Computed values

When cubic Li2Sn in Fm-3m is calculated with DFT-PBEsol (remark: without LO-TO splitting), the highest optical phonon frequency at Γ is 286 cm^-1.
When monoclinic Hf3O8W in C2/m (on the lattice of WTi3O8) is calculated with DFT (r2SCAN), the average nearest-neighbor distance ⟨d_NN⟩ is 1.977 angstrom and the mean bond length between the Hf site and its 6 nearest neighbours is 2.016 angstrom.
We ran DFT (r2SCAN) on Ca2SrPBi in P4/mmm and found that its calculated direct gap E_g,dir is 0.435 eV.
We ran DFT-PBEsol on monoclinic CCrN3Ti3 in Cm (-3% uniaxial strain along [001]) and found that its density of states within about 0.2 eV of the Fermi energy is 0.268 states/eV per atom, its degree of spin polarisation around E_F is -46.51 %, its maximum local spin moment is 1.495 μB, its elastic strain energy is 12.52 meV atom⁻¹ and its stress along the uniaxial loading direction (positive for tension) is -14.68 GPa.
We ran DFT (LDA) on orthorhombic BCoFe in Ima2 (+1.5% biaxial strain in the (001) plane) and found that its density of states within about 0.2 eV of the Fermi energy is 0.834 states/eV per atom, its degree of spin polarisation around E_F is -31.22 % and its maximum local spin moment is 1.821 μB.
When LuNi2B2C in I4/mmm (+3.6% biaxial strain in the (110) plane) is calculated with optB88-vdW, the atomic volume is 11 Å³ per atom.
When tetragonal Br5Na2Rb3 in I4/mmm (at 6 GPa) is calculated with PBE+D3(BJ), the hole eff. mass (directional harmonic avg.) is 1.480 m0.
When rhombohedral BaO6SrZr2 in R3m is calculated with DFT-PBE, the hole eff. mass (directional harmonic avg.) is 1.252 m0.
We ran DFT-PBE on trigonal C4Hf5V in P-3m1 and found that its calculated E_gap is 0.0 eV.
We ran optB88-vdW on cubic SnS2 (tin disulfide) in Fd-3m (remark: doubtful: it includes the strain energy of another functional's geometry) and found that its energy difference ΔE with respect to the P63mc phase is 2.78 meV atom⁻¹.
When monoclinic HfNb2O8Ti in Pm (at 4 GPa) is calculated with DFT (r2SCAN), the first-shell O bond distance (max.) is 2.094 angstrom and the relative change in volume ΔV/V_0 is -1.624 %.
When trigonal AlInPSb in P3m1 is calculated with DFT-PBEsol, the lowest optical-branch frequency at the BZ center (negative for an imaginary mode) is 44.69 cm^-1.